Calculated properties

LiCuBe4 [F-43m], (111) surface by DFT (r2SCAN) => specific surface energy 2.09 J/m^2
Fe3Mg5H20 [Cm, no. 8] by DFT (r2SCAN) => ρ 2.59 g/cm³, ΔE vs. competing phases 48 meV/atom, atomisation energy per atom 2.68 eV atom⁻¹